Simulation summary

NbNi2 (space group Immm)
functional: r2SCAN
volume: 12.8 Å³ per atom

KXeTeF7 (space group Cmcm)
functional: r2SCAN
magnetic moment: 0.00 μB per atom

CaMgRh2In2 (space group P21/m), no spin
functional: r2SCAN
shear modulus: 23 GPa
Young's modulus: 63 GPa

InSe (space group Pnnm)
functional: r2SCAN
formation energy: -0.65 eV per atom
measured: InSe (phase not stated): formation enthalpy = -28 kcal/mol, or -0.607 eV/atom (298 K)

LaAcAg2As4 (space group Cm)
functional: r2SCAN
volume: 23.7 Å³ per atom

Cs3V2O3(O2)F5 (space group P-1)
functional: r2SCAN
magnetic moment: 0.00 μB per atom

Cr3OsO8 (space group Cmmm)
functional: r2SCAN
formation energy: -1.95 eV per atom

ScHfPt (space group Fddd)
functional: PBE
volume: 20.4 Å³ per atom

MnFePt2 (space group Pmmm), transition: Néel
functional: PBE force theorem
Curie-Weiss temperature by the force theorem: -600 K

Ba2CoNbO6 (space group I4/mmm)
functional: r²SCAN+U
formation energy: -2.76 eV per atom

Cs2TlBiF6 (space group Fm-3m)
functional: r²SCAN+rVV10
magnetic moment: 0.00 μB per atom

CuMnF4 (space group P-1)
functional: HSE06
calculated band gap: 2.35 eV